DFT results

* H-covered Si(001)-2×1, reaction H* + H* → H2(g) (recombinative desorption) at facing atoms of two dimer rows (Si-H and Si-H), 2.36 nm² cell: transition-state theory on r2SCAN+rVV10 (remark: this method missed its lab check on barriers) log10 of the rate constant of crossing the barrier in s⁻¹ (400 °C) -5.3, log10 of the rate constant of crossing the barrier in s⁻¹ (600 °C) -1.0, log10 of the rate constant of crossing the barrier in s⁻¹ (800 °C) 1.8, log10 of the rate constant of crossing the barrier in s⁻¹ (1000 °C) 3.6
* otherwise clean Si(001)-(2×1) with a Ge top layer, reaction GeH2* → Ge* + H2(g) (elimination from an adsorbed fragment; the group's H leaves with one of its own H atoms) bridging the two atoms of one dimer (Ge and Ge), 2.36 nm² surface cell: transition-state theory on RPBE//r2SCAN+rVV10 (remark: not checked against measurements; the surface rearranged as it relaxed) log10 of the rate constant of crossing the barrier in s⁻¹ (400 °C) 6.4, log10 of the rate constant of crossing the barrier in s⁻¹ (600 °C) 7.9, log10 of the rate constant of crossing the barrier in s⁻¹ (800 °C) 8.9, log10 of the rate constant of crossing the barrier in s⁻¹ (1000 °C) 9.5
* amorphous SiO2 surface with an OH density of 4.1 nm⁻², reaction O-H* + O-Ru(EtCp)* → (O)2Ru* + EtCpH (later ligand exchange; following O-H* + Ru(EtCp)(dmpd) → O-Ru(EtCp)* + Hdmpd; the grafted Ru is bonded to one O and one OH of the surface; dmpd = 2,4-dimethylpentadienyl), 1.45 nm² surface cell: transition-state theory on r2SCAN+rVV10 (remark: this method missed its lab check on barriers; a spin crossing wasn't calculated; may be largely strain; one patch of a glass that a learned potential made; the products lie above the transition state) log10 of the rate constant of crossing the barrier in s⁻¹ (100 °C) 1.9, log10 of the rate constant of crossing the barrier in s⁻¹ (200 °C) 4.2, log10 of the rate constant of crossing the barrier in s⁻¹ (300 °C) 5.7, log10 of the rate constant of crossing the barrier in s⁻¹ (400 °C) 6.8